Calculated properties

CrNbO₆V in P4̄2₁m, #113 / r2SCAN+U / formation energy -2.65 eV/atom
FeRuY in Imma, #74 / r2SCAN meta-GGA / formation energy -0.21 eV/atom
LiSi2N3 in Cc / r2SCAN meta-GGA / formation energy -1.23 eV/atom
Sb₂Se₅Si in P1̄, #2 / r2SCAN+rVV10 / formation energy -0.36 eV/atom
Au₂IrSe₆W in P2₁/m, #11 / r2SCAN+rVV10 / formation energy -0.27 eV/atom
Sr5GeP2 in C2 / r2SCAN meta-GGA / formation energy -1.02 eV/atom
CuNiO₂ in I4₁/amd, #141 / r2SCAN+U / formation energy -1.00 eV/atom
Co₄PdS₅ in P4₂/mmc, #131 / r2SCAN meta-GGA / formation energy -0.50 eV/atom